DFT results

At the DD-r²SCAN level, the Nb_{Hf}–v_{O} center in monoclinic HfO2 (O site, CN = 3 (Hf), d_avg = 2.08 Å, M = 0 μB (q = +3), 1 μB (q = +2)) (remark: the pair isn't bound at some charges) shows a ΔQ (+3/+2) of 2.35 amu^½ Å and a largest shift in atomic position between the relaxed +3 and +2 charge states of 0.21 Å.